formula & symmetry & system & theory & remark & result \\
\hline
gaseous YOCl⁻ & - & doublet, anion of: chlorooxoyttrium & ωB97X-D3(BJ) & - & d(Y–O) 1.839 Å; d(Y–Cl) 2.583 Å; Cl–Y–O valence angle 117 deg \\
adsorbed CH$_3$CHCHC(CH$_3$)O on Al-terminated θ-CuAl$_2$(001) & - & - & detailed balance with unit sticking on r2SCAN+rVV10//rev-vdW-DF2 & the same calculation in rev-vdW-DF2 missed its lab check on binding energies & base-10 logarithm of the desorption rate constant in s⁻¹ at 200 °C -8.8; base-10 logarithm of the desorption rate constant in s⁻¹ at 300 °C -4.0; base-10 logarithm of the desorption rate constant in s⁻¹ at 400 °C -0.6 \\
wurtzite gallium nitride & P6$_3$mc & phosphorus–hydrogen complex (P$_{N}$–H$_{i}$), lowest formation energy configuration for each q & hybrid DFT (HSE06) & not checked against measurements & Ω$_{rel}$ for q = -1 with E$_F$ at the valence-band maximum 18.3 Å3; relaxation volume (charge state -1, electron reservoir at the CBM) 12.2 Å3; change in formation energy per unit tensile biaxial strain in the (001) plane for charge state -1 with the Fermi level at the valence band maximum -285 meV/%; strain derivative of the defect formation energy for uniaxial stress along [100] (tensile strain positive), charge state -1, E$_F$ at the VBM, minimum over defect orientations -99 meV/%; formation energy change per unit tensile strain under [100] uniaxial stress, highest value over orientations, q = -1, E$_F$ at the valence band maximum -96 meV/% \\
O-site N in amorphous In-Zn mixed oxide ([In]:[Zn] = 1:1) & - & at an O site with original In–O bond lengths of 2.08, 2.09, 2.26 and 2.33 Å & DD-PBE0 & a learned potential made the glass; not checked against measurements, and a related check on crystals missed; one site in one model; includes a lasting rearrangement of the glass & E$_c$ − ε(+/−) 0.95 eV; ε(+/−) − E$_v$ 1.65 eV \\
InP (F-43m) with Cd on 3.7% of the In sites (7.3×10²⁰ cm⁻³) & - & periodic array of neutral dopants, at the undoped r2SCAN+rVV10 lattice & DFT (r2SCAN) & not checked against measurements & average linear lattice strain if the cell were allowed to relax -0.035 %; dopant lattice expansion coefficient β = (Δa/a)/N -0.48 Å3; calculated shift in band-gap energy when only the dopants' lattice strain is included 0.006 eV \\
the gas-phase dissociative electron attachment e⁻ + NEt2 → CH3CH2NCH2 + CH3⁻ & - & parent molecule: diethylaminyl radical & ωB97M-V//ωB97X-D3(BJ) & not checked against measurements & thermochemical threshold at 0 K 0.98 eV \\
vacancy-compensated P21/c HfO$_2$ with 12.5 cation% Al and 3.12% of the O sites empty (dopants filling adjacent cation layers in sequence, layer normal along c of the polar phase) & - & fully relaxed Hf$_{28}$Al$_4$O$_{62}$ supercell & r2SCAN+rVV10 & not checked against measurements & E − E_Pca2_1 -25.8 meV per formula unit \\
tantalum disilicide(10-11) surface & P6$_4$22 & outer planes as cut: Si/TaSi/Ta/TaSi at depths of 0.0/0.5/1.1/1.7 Å & optB88-vdW//rev-vdW-DF2 & not checked against measurements & γ$_{surf}$ (at mid-range chemical potentials) 2.11 J/m^2 \\
CaGe & Cmcm & structure optimized with r2SCAN, axes chosen so that b > a > c & LAK & - & ballistic conductance per unit area across the (111) plane 0.256 ×10¹⁵ S/m² \\
O-site N in amorphous In-Zn mixed oxide ([In]:[Zn] = 1:5) & - & on a fourfold O site with Zn (2.00, 2.11 Å) and In (2.15, 2.21 Å) neighbors in the pristine host, Fermi energy at the conduction band edge, with respect to ½N$_2$ and ½O$_2$ & HISS & a learned potential made the glass; not checked against measurements, and a related check on crystals missed; a single hole may be bound too weakly; one site in one model & defect formation energy E^f[X^q] for q = 0 4.77 eV \\
ZrO$_2$ with the monoclinic P21/c structure and 3.12% cationic substitution by Ti & - & fully relaxed, single Zr$_{31}$TiO$_{64}$ SQS & DFT (LDA) & - & mean static dielectric constant at fixed strain 20.1; smallest principal static relative permittivity, strain-clamped 16.2; intermediate principal value of the clamped static dielectric tensor 21.0; maximum principal value of the clamped static dielectric tensor (constant strain) 23.1 \\
H interstitial in low-density amorphous InGaZnO$_4$ (5.53 g/cm³) & - & simulation cell of 168 atoms, sample ID 2, Fermi level at the conduction band bottom, energies vs. ½H$_2$ & HSE06 (relaxed in HSE06) & a learned potential made the glass; not checked against measurements; includes a lasting rearrangement of the glass & formation energy at the energetically preferred site for a hydroxyl beside a pair of trapped electrons, net charge -1 0.11 eV \\
Ir(111) with adsorbed CH$_3$O & - & - & RPBE//rev-vdW-DF2 & the same calculation in rev-vdW-DF2 missed its lab check & formation energy referenced to gas-phase CH$_4$, H$_2$O and H$_2$ 1.99 eV \\
polar orthorhombic (Pca21) ZrO2 with La on 6.25% of the cation sites, Ce on 3.12% of the cation sites and compensating vacancies on 1.56% of the O sites & - & stress-free, one quasi-random Zr29La2CeO63 cell & DFT (LDA) & not checked against measurements & lattice parameter a 5.239 Å; lattice constant b 5.054 Å; c lattice parameter 5.099 Å \\
molybdenum phosphide & P-6m2 & free-standing 1.12 nm thick (10-10) film, thickness: 8 atomic layers, non-equivalent faces, top termination: P, top-side adsorbate: H (ordered, 9.7 atoms/nm²), T = 300 K, J ∥ [0001] & DFT (r2SCAN) & not checked against measurements & ballistic conductance per unit width 6.76 G₀/nm; area-normalized ballistic conductance 0.467 ×10¹⁵ S/m²; bulk-normalized ballistic conductance per area 0.637; CRTA conductivity divided by the bulk value at identical τ 0.363; fraction of the adsorbate-free film's ballistic conductance along the same lattice direction 0.839 \\
ruthenium aluminide & Pm-3m & stretched along [100] with all other stress components relaxed to a constant 2 GPa hydrostatic tension, stress and strain in excess of their hydrostatic values & DFT (r2SCAN) & - & lateral strain ε$_{lat}$ normal to the plane containing the load axis and [010] at 1% longitudinal tensile strain -0.3 %; lateral strain ε$_{lat}$ normal to the plane containing the load axis and [010] at 2.5% longitudinal tensile strain -0.8 %; lateral strain ε$_{lat}$ normal to the plane containing the load axis and [010] at 5% longitudinal tensile strain -1.5 %; lateral strain ε$_{lat}$ normal to the plane containing the load axis and [010] at 7.5% longitudinal tensile strain -2.1 %; lateral strain ε$_{lat}$ normal to the plane containing the load axis and [010] at 10% longitudinal tensile strain -2.8 %; lateral strain ε$_{lat}$ normal to the plane containing the load axis and [010] at 12.5% longitudinal tensile strain -3.3 % \\